Simulation summary

With HSE06@PBE, we obtain for Mo3 Te8 W1 in Pmm2, No. 25 (+1% strain applied along the [100] axis) a calculated smallest valence-to-conduction band gap at the same k-point of 1.320 eV.